According to revPBE, a (100) film of NiSi (about 10 Å thick, with Ge for the outermost Si) has a density of states within about 0.2 eV of the Fermi level of 0.436 states/eV per atom. At the DFT-PBE level, dicalcium nitride (Ca2N) (space group R-3m) shows a density of states within about 0.2 eV of the Fermi level of 0.304 states/eV per atom and a mean Fermi velocity of 4.579 10⁵ m/s. According to DFT-PBE, the (001) face of Al4Ti (space group Immm) (21.1 Å film) has a density of states within about 0.2 eV of the Fermi level of 0.779 states/eV per atom. At the DFT-PBE level, the (100) face of ordered W0.5Mo0.5N (space group Imm2) (5.7 Å film) (remark: doubtful) shows a density of states within about 0.2 eV of the Fermi level of 0.377 states/eV per atom. According to DFT-PBEsol, the (100) face of NiRu (space group C2/m) (16.7 Å film) has a density of states within about 0.2 eV of the Fermi level of 1.232 states/eV per atom. At the PBEsol+D3(BJ) level, the (111) face of face-centered cubic gold (7.1 Å film) (remark: doubtful) shows a density of states within about 0.2 eV of the Fermi level of 0.311 states/eV per atom. At the DFT-PBE level, the (010) surface of WMo2 (space group Fmmm) (4.4 Å film) shows a density of states within about 0.2 eV of the Fermi level of 1.030 states/eV per atom. According to DFT-PBEsol, NiCoSi4 (space group R-3m) (remark: doubtful) has a density of states within about 0.2 eV of the Fermi level of 0.190 states/eV per atom. According to DFT (LDA), TiTaGe2Si2 (space group C2) has a density of states within about 0.2 eV of the Fermi level of 0.285 states/eV per atom. At the DFT-PBE level, the (001) surface of SnSi3 (space group Pmma) (11.4 Å film, hydrogen-capped) shows a density of states within about 0.2 eV of the Fermi level of 0.049 states/eV per atom. According to DFT-PBE, the (11-20) face of hexagonal close-packed rhenium (6.9 Å film) has a density of states within about 0.2 eV of the Fermi level of 0.900 states/eV per atom. According to DFT-r2SCAN, the (110) face of CsCl-type SiCo (space group Pm-3m) (9.8 Å film) has a density of states within about 0.2 eV of the Fermi level of 0.306 states/eV per atom, a spin polarisation near the Fermi level of 8.46 % and a largest spin moment on one atom of 0.883 μB.